Simulation summary

MgO(111) after hydroxylation, with a bridging OH density of 13.1 nm⁻², etch step *Mg + *OH + HCl(g) + H2O(g) → *Mg-Cl + H2O(g) + H2O(g) (HCl turning OH into H2O, with H2O as the proton's relay), lateral cell size: 0.91 nm²
functional: r²SCAN+rVV10
remark: the saddle covers only a later part of the step; the saddle may be that of another motion
O-Mg distance at the transition state (a bond that the reaction breaks, longest of 3): 4.56 Å

TS1 for Si–O bond cleavage in Si(OH)3-OSi(OSiH3)3 (SiO2 cluster model) by aqueous HF2⁻, 3 further explicit waters, etchant at 1 mol/L, associative path; at this point: Si-F forms and H transfer
functional: B3LYP-D4/C-PCM
Si-O distance (bond to the leaving group): 1.649 Å
magnitude of the imaginary frequency: 161 cm-1
Si-F distance (forming bond): 2.272 Å
angle between the forming bond and the bond to the leaving group: 79 degrees

diffusion of the pair of substitutional Ta and a vacancy on Si sites along the (114)[1-10] symmetric tilt grain boundary in C11b MoSi2
functional: DFT (PBEsol)
remark: not checked against measurements; may be too low, as the bulk's cell is small
segregation energy from the same defect in bulk MoSi2 (negative if bound): -4.03 eV

clean platinum (111) surface, ordered monolayer of the phosphonic acid C11H25O4P (R-PO(OH)2 → RPO3H* + ½ H2, R = 11-hydroxyundecyl), 5 molecules per square nanometre, with 1 in the computational cell
functional: rev-vdW-DF2
remark: not checked against measurements
work function of the uncoated surface: 5.98 eV

the reaction Ir(EtCp)(chd)* + O* → Ir(EtCp)* + cyclo[CH(O)CHCH2CH2CHCH]* on Ir(211) precovered with 7.7 O per nm², 1.82 nm² cell, chd: 1,3-cyclohexadiene
functional: harmonic transition-state theory on optB88-vdW//rev-vdW-DF2
remark: the same calculation in rev-vdW-DF2 missed its lab check on clean surfaces' barriers; an adsorbate's ring lies on the surface, and has nearly left its metal; the barrier may be too high, as the path starts above the reactants' lowest state; the path may rise further; only an estimate, as no saddle converged; may be too fast, as any rise to the separated fragments isn't counted; further bonds break past the saddle
log10 of the forward rate constant in s⁻¹ (200 °C, per site at unit coverages): -11.3
log10 of the forward rate constant in s⁻¹ (300 °C, per site at unit coverages): -6.5
log10 of the forward rate constant in s⁻¹ (400 °C, per site at unit coverages): -3.1

hydrogen-terminated silicon (100)-(2×1) with one hydrogen atom at each end of every dimer, band of the antisymmetric C-H stretch of CH3 bonded to C (2 modes per cell) at the reacting site after the step Si-H* + Ru(EtCp)(dmpd) → Si-Ru(EtCp)* + Hdmpd (dmpd = 2,4-dimethylpentadienyl), slab model with a cell area of 1.2 nm²
functional: r²SCAN+rVV10
remark: the product may have lower forms
mean length of the stretching bonds: 1.093 Å
Cartesian force constant between the bond's two atoms (along the bond): 29.8 eV/Å²

amorphous gallium zinc oxide with an atomic Ga:Zn ratio of 1:5, O atom (bonded to 4 Zn; 3.49 Å from the defect) at an O vacancy (charge +2; the missing O was bonded to 4 Zn; nearest metals Zn at 2.1 Å, Zn at 2.4 Å, Zn at 2.6 Å, Zn at 3.0 Å and Ga at 3.2 Å)
functional: r2SCAN meta-GGA
remark: such values missed their lab check; a learned potential made the glass; includes a lasting rearrangement of the glass
quadrupole coupling C_Q of ¹⁷O: 3.09 MHz
field-gradient asymmetry η: 0.24

zinc substituting for aluminum near the interface of amorphous Al2O3 on amorphous InGa3Zn2O8, 0.2 Å deep in the a-InGa3Zn2O8 layer measured from interface 1, bonded to 5 O
functional: r2SCAN meta-GGA
remark: one site in one model; shallow levels aren't counted
stable charge with the Fermi level at the VBM of amorphous InGa3Zn2O8: 0.00 e
stable charge with the Fermi level at the CBM of amorphous InGa3Zn2O8: -1 e

amorphous gallium zinc oxide with an atomic Ga:Zn ratio of 2:1, O atom (neighbours Ga at 1.83 Å (which has 4 O), Ga at 1.87 Å (4 O), Ga at 2.04 Å (5 O)), sample 1, generated by quenching, no defect introduced, smeared by 1 eV, energy axis anchored to the peak position measured for ZnO
functional: LAK with a full core hole on r²SCAN geometries
remark: such values missed their lab check; a learned potential made the glass
onset of the O K-edge absorption (where the cross-section reaches 0.25 Mb): 532.25 eV
centroid of the O K-edge absorption (over 528 to 548 eV): 539.09 eV
peak energy of the O K-edge absorption (1st of 2 peaks): 534.2 eV
peak energy of the O K-edge absorption (2nd of 2 peaks): 538.0 eV

Co (cobalt) (space group Fm-3m, cubic), C-H interstitial pair, 108-atom host supercell
functional: r2SCAN meta-GGA
remark: not checked against measurements; r2SCAN overstates cobalt's moment
binding energy (of the most stable configuration found, positive if they attract): 0.077 eV

clean (111) surface of bixbyite Y2O3, ligand transfer O* + BF3 → O-BF2* + F*, which hands F to a top Y atom (originally bonded to 5 O), in-plane supercell area: 1.94 nm2
functional: HSE06-D3(BJ)//r²SCAN+rVV10
remark: not checked against measurements; the ligand ends on another atom
activation barrier (from the adsorbed state): 0.54 eV
transition-state energy (relative to the separated reactants): -2.38 eV
reverse barrier: 0.45 eV

Nb4N3 (space group I4/mmm), dissolved Au, rich limits set by the pure elements or spontaneous vacancies, ignoring other compounds
functional: RPBE on r²SCAN geometries
remark: the same calculation in r2SCAN missed its lab check; this route is in doubt
equilibrium activation energy of diffusion by Nb vacancies, from its most stable site (Nb-rich): 4.32 eV
equilibrium activation energy of diffusion by Nb vacancies, from its most stable site (N-rich): 2.95 eV

α-cristobalite SiO2(101) slab with single (Q3) silanols at a coverage of 4.9 nm⁻², C atom (in C5H5MgO3; bonded to H, O and 2 C; one of 2 alike) of the adsorbed product of the step O-Mg(C5H5)* + O3 → O-Mg(C5H5O3)* (earlier: MgCp2 binds at O-H and loses Cp as CpH), adsorbed at an areal density of 0.61/nm²
functional: r²SCAN ΔSCF on r²SCAN+rVV10 geometries
remark: not checked against measurements; the product may have lower forms
core-level C 1s binding-energy shift (relative to C bonded to H, 2 C and Mg in gaseous MgCp2): 1.37 eV
initial-state part of the C 1s shift (relative to C bonded to H, 2 C and Mg in gaseous MgCp2): 1.69 eV
final-state (screening) part of the C 1s shift (relative to C bonded to H, 2 C and Mg in gaseous MgCp2): -0.32 eV

CoSi (space group P213), free-standing 0.62 nm thick (110) film, 12 atomic layers, both faces Si-terminated and cut 0.58 Å above the next Co/Si layer, with 3.7 H atoms/nm² adsorbed in an ordered layer on the top face
functional: PBEsol on rescaled r²SCAN geometries
remark: functionals differ widely on its moments
largest atomic magnetic moment: 0.37 μB
lowest atomic magnetic moment (negative if opposed to the largest): 0.00 μB
net sum of the atomic magnetic moments (per 17-atom cell): 0.89 μB

amorphous indium zinc oxide with an atomic In:Zn ratio of 1:2, O atom (bonded to 1 In and 3 Zn at 1.93 to 2.47 Å), pristine, quenched model 4
functional: HSE06 on r²SCAN geometries
remark: such values missed their lab check; a learned potential made the glass
quadrupole coupling C_Q of ¹⁷O: -1.76 MHz

the aqueous cleavage of the Si-N bond of SiF3-N(SiH3)2 (a cluster model of silicon nitride) by water, 2 further explicit waters, in pure water, associative path
functional: LC-ωPBE-D3(BJ)/SMD//B3LYP-D4
remark: this method missed its lab check; ωB97M-V's Si-N barriers are far below those from measured etch rates
Gibbs energy barrier at 25 °C (largest rise from the reactants or any minimum reached first): 44.6 kJ/mol
log10 of the Eyring rate per bond in s⁻¹ (25 °C, in pure water): 5.0

B_C near the 4H-SiC(11-20)/SiO2 interface, 2.2 Å on the 4H-SiC side of interface 1
functional: r2SCAN meta-GGA
remark: one site in one model; shallow levels aren't counted; includes a wider rearrangement of the stack
stable charge with the Fermi level at the VBM of 4H-SiC: 1 e
stable charge with the Fermi level at the CBM of 4H-SiC: -1 e

Ga7AlAs8 (space group F-43m), Nb on Al's site, an ordered alloy
functional: r2SCAN meta-GGA
distance from the Nb atom to its nearest neighbour, As (charge +2): 2.47 Å
displacement of the Nb atom from the lattice site (charge +2): 0.10 Å
distance from the Nb atom to its nearest neighbour, As (charge +1): 2.52 Å
displacement of the Nb atom from the lattice site (charge +1): 0.06 Å
distance from the Nb atom to its nearest neighbour, As (charge 0): 2.54 Å
displacement of the Nb atom from the lattice site (charge 0): 0.03 Å

elementary step HCOOH* ⟶ CHOH* + O* on a Ru(10-15) surface precovered with 2,4-dimethylpentadienyl (C7H11) at 1.2 nm⁻², 1.69 nm² cell, dmpd: 2,4-dimethylpentadienyl
functional: RPBE//rev-vdW-DF2
remark: any barrier to entering the layer is left out
energy of the transition state relative to the gas-phase reactant: 0.38 eV

reaction Rh(cyclo[CCH2CH2CHCHCH2CH2CH])(EtCp)* → Rh(EtCp)* + cyclo[CCH2CH2CHCHCH2CH2CH]* on Rh(100)
functional: harmonic transition-state theory on r²SCAN+rVV10//rev-vdW-DF2
remark: the same calculation in rev-vdW-DF2 missed its lab check on barriers; a much lower path may exist; DFT didn't follow the whole path; the saddle is mainly another motion than the bond's breaking
log10 of the backward rate constant in s⁻¹ (300 °C, per site at unit coverages): -3.5

tetragonal rutile tin dioxide, Al-In pair (Al_Sn–In_Sn), charge -1, spin 1/2, about Cs symmetry, nucleus: Sn with 6 O at 2.01 to 2.18 Å, 2.18 Å from the atom with the most spin
functional: HSE06 hybrid DFT
remark: the isotropic part lacks core polarization
isotropic ¹¹⁹Sn hyperfine coupling a: 130 MHz
axial ¹¹⁹Sn hyperfine coupling b (A∥ = a + 2b): 6.99 MHz

cubic diamond (carbon), divacancy (V2) (v_C–v_C), M_tot = 1 μ_B at q = -1, M_tot = 0 μ_B at q = -2
functional: r2SCAN meta-GGA
remark: the spin is unsure; may be a broken-symmetry spin state
mass-weighted displacement ΔQ between the charge states (-1/-2): 0.32 amu^½ Å
largest displacement of an atom between the charge states (-1/-2): 0.04 Å

reaction Ti(NH3)CpCl3* → Ti(HCl)(NH2)CpCl2* on N/Ti-terminated TiN(100)
functional: r²SCAN+rVV10//rev-vdW-DF2
remark: this method puts whole depositions too far uphill
reaction energy (each species adsorbed separately): 1.39 eV

wurtzite GaN (space group P63mc), Ge on Ga's site next to Li on Ga's site, net spin 1 μB at charge 0 and 0 μB at charge -1
functional: r²SCAN + one-dimensional multiphonon theory with HSE06 coupling
remark: from an extrapolated curve; such values missed their lab check badly, and real capture can be far faster
direct multiphonon capture cross-section at 300 K (hole capture at charge -1): 3.1e-14 cm²

hydroxylated (0001) surface of wurtzite ZnO with 5.6 bridging OH groups per nm², Hf atom (bonded to 4 Cl, and to O of the surface) of intact adsorbed HfCl4, adsorbed at an areal density of 0.92/nm²
functional: PBEsol ΔSCF on r²SCAN+rVV10 geometries
remark: its lab check passed, but had no case like this; the slab has an unscreened polarization field; the slab's own field lowers the top's lines by roughly 0.2 eV against the substrate's; its calibration, in a metal, may not carry over; a bond of the surface opens; less sure, as electrons probably drifted into a level that the hole pulls down; less sure for a transition metal in a compound
core-level Hf 4f7/2 binding energy (from the vacuum level of the adsorbate-free surface, calibrated to one measured line): 19.82 eV

(111) surface of germanium with every outermost atom terminated by a single hydrogen atom, etch step (*Ge)SiH2F + HCl(g) → *GeH + SiH2ClF(g) (HCl breaking the last Si-Ge back bond), lateral cell size: 1.25 nm²
functional: r²SCAN+rVV10
Si-Cl distance at the transition state (a bond that the reaction forms): 2.60 Å
Ge-H distance at the transition state (a bond that the reaction forms): 1.86 Å
Cl-H distance at the transition state (a bond that the reaction breaks): 1.74 Å
Si-Ge distance at the transition state (a bond that the reaction breaks): 2.69 Å
lower bound on the transition state's imaginary frequency: 643 cm-1

a-InGaZnO4 surface at a coverage of 6.9 OH/nm², band of the symmetric N-C stretch of CH2 bonded to C and N (mixed with the N-Si stretch of SiH2 bonded to N and O; rock of CH3 bonded to C; the lower in wavenumber of 2 such; one mode per cell) at the reacting site before the step O-SiH2(NEt2)* + H2O → O-SiH2(OH)* + HNEt2 (earlier: SiH2(NEt2)2 binds at O-H and loses NEt2 as HNEt2), slab model with a cell area of 1.2 nm²
functional: rev-vdW-DF2
remark: one small patch, and a learned potential made the glass
mean length of the stretching bonds: 1.478 Å

amorphous indium gallium oxide with an atomic In:Ga ratio of 2:1, O atom (bonded to 2 In and 2 Ga at 1.84 to 2.52 Å), pristine, quenched model 8
functional: HSE06 on r²SCAN geometries
remark: such values missed their lab check; a learned potential made the glass
quadrupole coupling C_Q of ¹⁷O: -4.02 MHz

Ga vacancy with added 2 H near the interface of Si3N4 on the polar faces of Al0.25Ga0.75N, in Al0.25Ga0.75N, 3.2 Å from the metal-polar Al0.25Ga0.75N(0001)/Si3N4 interface (no. 1)
functional: HSE06 hybrid DFT
remark: one site in one model; the defect moves or rebonds away from this site; not checked against measurements
binding energy (positive if bound) relative to 2 free H atoms (Fermi level at the VBM of Al0.25Ga0.75N): 7.34 eV

extra In atom in densified amorphous SiO2, net charge +1, mean of the cells
functional: r2SCAN meta-GGA
remark: the glass is a bond-switching model
Bader charge of In (at the transition state of migration): 0.89 e
net spin moment (at the transition state of migration): 0.0 μB
distance from In to its nearest atom (at the transition state of migration): 2.34 Å
strain energy of the glass (at the transition state of migration): 1.23 eV

Ni2Si (dinickel silicide) (space group Pnma, orthorhombic), substitutional Bi impurity at the Si site (Bi_Si)
functional: r2SCAN meta-GGA
remark: not checked against measurements
solution energy (against bulk Bi and bulk Si): 3.91 eV

NiSi (nickel monosilicide) (space group Pnma, orthorhombic), freestanding 1.28 nm (100) film, 20-atomic-layer slab, both surfaces Si-terminated, unrelaxed spacing of 0.87 Å to the subsurface Ni layer, ordered N adlayer (5.4 atoms/nm²) on the top surface, T = 300 K, transport along [010]
functional: PBEsol on rescaled r²SCAN geometries
remark: not checked against measurements; partly reconstructed from the ideal cut; functionals differ widely on its moments
ballistic conductance per width: 8.79 G₀/nm
ballistic conductance per cross-sectional area: 0.534 ×10¹⁵ S/m²
ratio to the bulk's ballistic conductance per area: 0.925
ratio to the bulk's conductivity (at the same constant relaxation time): 0.487
ratio to the clean film's ballistic conductance (along the same crystal direction): 1.01